Calculated properties

rev-vdW-DF2 run on adsorbate-free Mo(110), band of the symmetric stretch of H bonded to Mo and Si (mixed with the antisymmetric stretch of H bonded to Mo and Si; 2 modes per cell) at the reacting site before the step SiH3* → SiH2* + H* (earlier: SiH4 dissociates at its bond to H), cell area 1.1 nm² (remark: such values missed their lab check in r2SCAN+rVV10) finished: mean harmonic wavenumber weighted by IR intensity = 1462 cm⁻¹
rev-vdW-DF2 run on SiO2(101) (α-cristobalite, 4.9 single silanols/nm²), band of the bend of OH bonded to Si (mixed with the motion of the slab's own bonds; Si-O stretch of OH bonded to Si; the lower in wavenumber of 2 such; 2 modes per cell) at the reacting site before the step O-HfCl3* + HCOOH → O-HfCl2(O2CH)* + HCl (earlier: HfCl4 binds at O-H and loses Cl as HCl), cell area 1.6 nm² (remark: such values missed their lab check in r2SCAN+rVV10; less sure, as it couples to atoms that were held) finished: mean harmonic wavenumber weighted by IR intensity = 847 cm⁻¹
rev-vdW-DF2 run on HfO2(-111) (monoclinic, hydroxylated, terminal OH 2.3/nm², bridging OH 2.3/nm²), band of the antisymmetric Hf-O stretch of O bonded to three Hf and Mo (mixed with the antisymmetric Mo-F stretch of F bonded to Hf and Mo; the lower in wavenumber of 2 such; one mode per cell) at the reacting site after the step O-H* + MoF6 → O-MoF5* + HF, cell area 1.3 nm² (remark: such values missed their lab check in r2SCAN+rVV10; other bonds also changed, which the equation doesn't show; the product may have lower forms; less sure, as it couples to atoms that were held) finished: ν̃_harm = 405 cm⁻¹
rev-vdW-DF2 run on (0001) face of beta-Si3N4 carrying 6.0 NH2 sites and 6.0 NH sites per nm², band of the bend of NH bonded to two Si (the higher in wavenumber of 2 such; 3 modes per cell) at the reacting site before the step N-H* + HfI4 → N-HfI3* + HI, cell area 1.5 nm² (remark: such values missed their lab check in r2SCAN+rVV10) finished: mean harmonic wavenumber weighted by IR intensity = 1194 cm⁻¹
rev-vdW-DF2 run on Ru(0001) + 1/4 ML O (hcp hollows, 2×2), band of the bend of CH bonded to two C and Ru (mixed with the C-C stretch of CH bonded to two C and Ru; the 4th highest in wavenumber of 7 such; 6 modes per cell) at the reacting site after the step RuCp2 → Ru(C5H5)* + C5H5*, cell area 1.0 nm² (remark: such values missed their lab check in r2SCAN+rVV10; another conformer than in r2SCAN+rVV10; the product may have lower forms) finished: mean harmonic wavenumber weighted by IR intensity = 1010 cm⁻¹
r²SCAN run on wurtzite GaN, aluminum-nitrogen pair (Al_Ga–N_i), charge +2, C1 symmetry, local vibrational mode: the highest of 8, mainly a stretch of N-N finished: ν_harm = 1882 cm⁻¹, harmonic frequency calculated in the 72-atom host supercell with one k-point = 1853 cm⁻¹, ν̃_harm (¹⁴N → ¹⁵N at the defect's N) = 1849 cm⁻¹, harmonic vibrational wavenumber after ¹⁴N → ¹⁵N isotopic substitution of one N atom 1.18 Å from the defect's N = 1852 cm⁻¹
rev-vdW-DF2 run on amorphous InGaZnO4 with 6.9 OH per nm², band of the O-H stretch of hydrogen-bonded OH bonded to In and Zr (one mode per cell) at the reacting site before the step O-ZrCl3* + H2O → O-ZrCl2(OH)* + HCl (earlier: ZrCl4 binds at O-H and loses Cl as HCl), 1.2 nm² cell (remark: such values missed their lab check in r2SCAN+rVV10; one small patch, and a learned potential made the glass; other bonds also changed, which the equation doesn't show) finished: ν̃_harm = 2361 cm⁻¹
HSE06 at r2SCAN's lattice run on 4H-SiC, carbon-magnesium pair (C_Si–Mg_Si), 4H polytype, charge +1, Cs symmetry, local vibrational mode: the highest of 4, mainly a stretch of C-C (remark: the ground state's spin is unsure) finished: ν_harm = 1264 cm⁻¹
RPBE at r2SCAN's lattice run on CuAu-I ordered In0.5Ga0.5As (space group P-4m2), beryllium-vacancy pair (Be_Ga–Va_As), In and Ga in alternate (001) planes (the real alloy is mostly random), charge 0, Cs symmetry, local vibrational mode: the 2nd highest of 3 finished: harmonic frequency calculated in the 64-atom host supercell with one k-point = 554 cm⁻¹
r²SCAN run on m-ZrO2, germanium-nitrogen pair (Ge_Zr–N_O), charge +1, at a 3-fold site of O, C1 symmetry, local vibrational mode: the only one, mainly a stretch of O-N (remark: its lab check passed, but had no case like this) finished: ν_harm = 860 cm⁻¹, ν̃_harm (¹⁴N → ¹⁵N at the defect's N) = 845 cm⁻¹, harmonic LVM frequency with one ¹⁶O located 1.49 Å from the defect N replaced by ¹⁸O = 839 cm⁻¹
PBEsol run on adsorbate-free W(110), band of the C-H stretch of CH bonded to two C and W (mixed with the C-H stretch of CH bonded to two C and two W; the 3rd highest in wavenumber of 3 such; one mode per cell) at the reacting site after the step aniline → NHPh* + H* (aniline dissociates at a bond to H), cell area 1.1 nm² (remark: such values missed their lab check in r2SCAN+rVV10; the product may have lower forms) finished: ν̃_harm = 2945 cm⁻¹
HSE06 at r2SCAN's lattice run on romarchite (SnO), hydrogen-hydrogen pair (H_i–H_i), charge 0, C4v symmetry, local vibrational mode: the 2nd highest of 3, mainly a rattling of the whole H2 molecule (remark: rough, as the stretch pulls hard on its neighbours) finished: ν_harm = 868 cm⁻¹
RPBE at r2SCAN's lattice run on wurtzite AlN (space group P63mc), B on Al's site next to a vacancy of N, charge -1, C1 symmetry, local vibrational mode: the only one, mostly of atoms other than the defect's B, in a phonon gap (remark: its lab check passed, but had no case like this) finished: ν_harm = 590 cm⁻¹
rev-vdW-DF2 run on (110) face of GaAs whose topmost Ga atoms each carry one OH and whose topmost As atoms each carry one H, band of the antisymmetric deformation of CH3 bonded to Si (6 modes per cell) at the reacting site after the step O-H* + SiMe3(NMe2) → O-SiMe3* + HNMe2, cell area 1.4 nm² (remark: the product may have lower forms) finished: mean harmonic wavenumber weighted by IR intensity = 1411 cm⁻¹
r²SCAN run on HfZrO4 (space group Pc), Al on Hf's site next to N on O's site, polar orthorhombic phase, Hf and Zr in alternate (001) planes, charge +3, at a 3-fold site of O, C1 symmetry, local vibrational mode: the highest of 2 (remark: its lab check passed, but had no case like this) finished: ν_harm = 1171 cm⁻¹, ν̃_harm (¹⁴N → ¹⁵N at the defect's N) = 1148 cm⁻¹
r2SCAN+rVV10 run on H-terminated Si(110) (apart from the reaction site), gain peak (mostly the Si-H stretch of SiH bonded to three Si) in the infrared difference spectrum (after less before, reacting groups only, field normal to the surface, 20 cm-1 line width) of the step SiHCl3(g) → SiHCl2* + Cl* (at two bonded surface atoms (bare Ge and bare Ge)), cell area 1.3 nm² (remark: the product may have lower forms) finished: ν̃_harm = 2185 cm⁻¹
r2SCAN+rVV10 run on zinc-blende ZnS(110), with one H2S for each top Zn, a third of them split into SH and H, band of the umbrella of CH3 bonded to Si (3 modes per cell) at the reacting site after the step S-H* + SiMe3(NMe2) → S-SiMe3* + HNMe2, 1.2 nm² cell (remark: the product may have lower forms) finished: mean harmonic wavenumber weighted by IR intensity = 1263 cm⁻¹, harmonic frequency with H replaced by D = 1005 cm⁻¹
HSE06 at r2SCAN's lattice run on zincite (ZnO), gallium-nitrogen pair (Ga_Zn–N_O), charge 0, Cs symmetry, local vibrational mode: the highest of 4, mainly a stretch of Ga-N (remark: its lab check passed, but had no case like this) finished: ν_harm = 748 cm⁻¹
r2SCAN+rVV10 run on bare Ir(111), gain peak (mostly the C-H stretch of CH bonded to two C and Pt) in the infrared difference spectrum (after less before, reacting groups only, field normal to the surface, 20 cm-1 line width) of the step Pt(MeCp)Me3 → Pt(MeCp)Me2* + Me*, 1.0 nm² cell (remark: such values missed their lab check in r2SCAN+rVV10; other bonds also changed, which the equation doesn't show; the product may have lower forms) finished: ν̃_harm = 3183 cm⁻¹
PBEsol run on adsorbate-free Rh(111), band of the scissor of CH2 bonded to C and Zn (one mode per cell) at the reacting site after the step ZnEt2 → ZnEt* + Et*, cell area 1.0 nm² (remark: such values missed their lab check in r2SCAN+rVV10; the product may have lower forms) finished: ν̃_harm = 1377 cm⁻¹
PBEsol at r2SCAN's lattice run on rhombohedral LaAlO3 (space group R-3c), Mg on Al's site next to interstitial H, charge 0, C1 symmetry, local vibrational mode: the highest of 4, mainly a stretch of O-H (remark: may depend on the cell's size and k-points; rough, as the stretch pulls hard on its neighbours) finished: ν_harm = 2845 cm⁻¹
r²SCAN run on A-type La2O3, aluminum-hafnium pair (Al_La–Hf_La), charge -1, C1 symmetry, further mode above the host's phonon bands: the only one, largest on an O with 1 Hf, 3 La and 2 O as neighbours finished: ν_harm = 623 cm⁻¹
HSE06 at r2SCAN's lattice run on MgO (space group Fm-3m), nitrogen-sodium pair (N_O–Na_Mg), charge +4, Cs symmetry, local vibrational mode: the 3rd highest of 3 (remark: its lab check passed, but had no case like this) finished: ν_harm = 872 cm⁻¹